Calculated properties

Ga2AgS3I (Cm, no. 8) / hybrid DFT (HSE06) / computed smallest direct band-gap energy E_g,dir 2.20 eV
Ba2SbI (R-3m, no. 166) / hybrid DFT (HSE06) / computed smallest direct band-gap energy E_g,dir 1.60 eV